DFT results

trigonal Si5GeC6 (P31m, #157)
functional: PET-OMat-S (machine-learned potential)
energy of mixing from SiC and GeC in the P63mc structure: 1.949 meV/atom